P63/mmc Ta2AlC(0001) on Fd-3m YIr2(111) by r²SCAN+rVV10 → work of separation W$_{sep}$ 4.64 J/m^2, shortest film–substrate distance 2.63 Å, contact potential across the interface 1.63 eV
Fm-3m YN(100) on P42/nmc ZrO2(001) by r²SCAN+rVV10 → work of separation W$_{sep}$ 1.79 J/m^2, shortest film–substrate distance 2.19 Å, dipole-induced potential shift at the interface -1.92 eV